SrCu2GeSb2 (space group P-3m1), +2% biaxial strain in the (0001) plane; DFT (r2SCAN); out-of-plane strain normal to (0001): -2.310 %
Ba₃Sc₂HfO₉ (space group P3̄m1), under biaxial strain of +0.5% in the (0001) plane; DFT (r2SCAN); DOS near E_F (about ±0.4 eV): 0.801 states/eV per atom; ΔE vs. the undeformed cell: 0.447 meV/atom; average in-plane stress (σ_xx + σ_yy)/2 (tensile > 0): 1.194 GPa